Calculated properties

Formula & Symmetry & System & Method & Remark & Result \\
\hline
In5GaTe4Se2 & P3m1 & - & LDA & - & D(E) averaged from about 0.4 eV below to about 0.4 eV above E$_{F}$ 0.432 states/eV per atom \\
A15 Nb$_{3}$Si & - & point defect $\mathrm{Li_{Nb}}$, 1-in-24 replacement & PBEsol & - & substitution energy 0.9 eV \\
AgCd$_{2}$TlS$_{4}$ & I$\bar{4}$2m, No. 121 & point defect $\mathrm{O_{S}}$, 1-in-16 replacement & HSE06 & doubtful: it includes the strain energy of another functional's geometry & substitution energy 0.0 eV \\
Na$_{6}$OTe$_{2}$ & P$\bar{3}$m1, No. 164 & point defect $\mathrm{V_{Na}}^{0}$, 27-atom supercell & TASK & - & cell spin magnetic moment 1 Bohr magnetons; highest spin moment of any atom 0.228 Bohr magnetons \\
HfZrVS$_{6}$ & R3, No. 146 & neutral vanadium-on-hafnium antisite defect, 36-atom supercell & r2SCAN+D3(BJ) & - & mean radial displacement of the defect's first coordination shell (positive outward) -0.109 Å; maximum host-atom displacement Δr$_{max}$ 0.164 Å \\
FeCo3Rh4As8 & Cm & - & PBEsol & - & mean atomic volume 14 Å^3/atom \\
cubic GaN & - & point defect $\mathrm{Cr_{Ga}}$, 1-in-27 replacement & r2SCAN+rVV10 & - & cell spin magnetic moment 2.956 Bohr magnetons; highest spin moment of any atom 2.420 Bohr magnetons \\
rhombohedral Br6 Li2 Rb1 Sb1 & No. 148 & - & PBEsol & doubtful & m$_{h}$* (harmonic average over directions) 2.343 m₀ \\